Simulation summary

HSE06@PBE predicts that Cd2SnZnO4 (space group Pmm2) (uniaxial [001] strain of -1.5%, laterally clamped) has a calculated band gap of 1.41 eV.